Simulation summary

- MgS₂Sc (R3̄m): DFT (r2SCAN) elastic Debye temperature 550.6 K
- Cu₄InZr (F4̄3m): revTPSS formation energy -0.2 eV/atom